Formula	Symmetry	System	Theory	Result
CaHf(BO3)2	R-3	holes	HSE06+SOC	peak τ-scaled power factor σS²/τ at 300 K 21 ×10¹⁰ W/(m K² s); peak τ-scaled power factor σS²/τ at 600 K 33 ×10¹⁰ W/(m K² s); peak τ-scaled power factor σS²/τ at 900 K 35 ×10¹⁰ W/(m K² s)
CdHgMg$_{2}$S$_{4}$	I-42m	-	DFT (r2SCAN)	largest electro-optic tensor element r$_{ij}$ 4.70 pm/V; maximum n³r 52.7 pm/V; largest electro-optic n³r normalised to the permittivity along the field 5.60 pm/V